Simulation summary

cubic copper (Cu) in Fm-3m, no. 225, cleavage along a (111) plane doped with Ag at Cu sites, 1 Ag per 9 primitive in-plane unit cells (planar density 2.01 × 10¹⁴ cm⁻²), electrically neutral cell, fracture plane between layers initially 2.06 Å apart by r2SCAN → unrelaxed E_sep (opening δ = 0.25 Å) 0.266 J m-2, unrelaxed E_sep (opening δ = 0.45 Å) 0.666 J m-2, unrelaxed E_sep (opening δ = 0.65 Å) 1.083 J m-2, unrelaxed E_sep (opening δ = 0.9 Å) 1.546 J m-2, unrelaxed E_sep (opening δ = 1.4 Å) 2.213 J m-2, unrelaxed E_sep (opening δ = 2.2 Å) 2.740 J m-2
cubic zinc telluride (ZnTe) in F-43m, no. 216, cleavage along the (100) plane, cleaved between atomic layers 1.53 Å apart, one surface Zn-terminated and the other Te-terminated by r2SCAN → unrelaxed E_sep (opening δ = 1.05 Å) 1.213 J m-2, unrelaxed E_sep (opening δ = 1.4 Å) 1.750 J m-2, unrelaxed E_sep (opening δ = 1.9 Å) 2.268 J m-2, unrelaxed E_sep (opening δ = 2.6 Å) 2.553 J m-2, unrelaxed E_sep (opening δ = 3.6 Å) 2.671 J m-2
CuAu in P4/mmm, cleavage on the (110) plane, L10 structure, cut between atomic planes 1.42 Å apart, with Cu outermost on one side and Au on the other by r2SCAN → unrelaxed E_sep (opening δ = 0.15 Å) 0.078 J m-2, unrelaxed E_sep (opening δ = 0.3 Å) 0.258 J m-2, unrelaxed E_sep (opening δ = 0.45 Å) 0.489 J m-2, unrelaxed E_sep (opening δ = 0.6 Å) 0.741 J m-2, unrelaxed E_sep (opening δ = 0.7 Å) 0.893 J m-2, unrelaxed E_sep (opening δ = 0.8 Å) 1.062 J m-2
BAs in F-43m, cleavage on the (110) plane, cut between atomic planes 1.69 Å apart, with B and As outermost on both sides by r2SCAN → unrelaxed E_sep (opening δ = 0.15 Å) 0.153 J m-2, unrelaxed E_sep (opening δ = 0.3 Å) 0.524 J m-2, unrelaxed E_sep (opening δ = 0.45 Å) 1.014 J m-2, unrelaxed E_sep (opening δ = 0.6 Å) 1.551 J m-2, unrelaxed E_sep (opening δ = 0.8 Å) 2.267 J m-2, unrelaxed E_sep (opening δ = 1.05 Å) 3.072 J m-2
trigonal Al3Ni2 in P-3m1, no. 164, cleavage along the (11-20) plane, D5₁₃, cleaved between planes 2.00 Å apart, Ni and Al outermost on both faces by r2SCAN → unrelaxed E_sep (opening δ = 0.15 Å) 0.119 J m-2, unrelaxed E_sep (opening δ = 0.3 Å) 0.399 J m-2, unrelaxed E_sep (opening δ = 0.45 Å) 0.760 J m-2, unrelaxed E_sep (opening δ = 0.55 Å) 1.021 J m-2, unrelaxed E_sep (opening δ = 0.6 Å) 1.152 J m-2, unrelaxed E_sep (opening δ = 0.8 Å) 1.664 J m-2